First-principles data

formula; theory; shortest bond from adsorbate N to surface Rh [Å]; longest C-C bond length within the adsorbate [Å]; C-N bond length within the adsorbate [Å]
(CH3)3CNH2 adsorbed on the Rh (111) facet; rev-vdW-DF2; 2.16; 1.54; 1.51